r2SCAN molecular dynamics gives the recoil ejection of HCl from the surface of hydroxylated monoclinic HfO2(001), with 7.6 bridging OH per nm², then modified (added HCl: 7.6 per nm²) (kick along the outward normal to the group HCl as a whole, which has no covalent bonds to the surface and whose Cl is outermost, 1.06 nm² cell at 0 K, one trajectory after a recoil of 0.3624 eV) a backward pull on the HCl unit 38.8 fs into the trajectory of 0.20 eV/Å, a backward pull on the HCl unit 83.8 fs into the trajectory of 0.17 eV/Å and a backward pull on the HCl unit 139.3 fs into the trajectory of 0.11 eV/Å.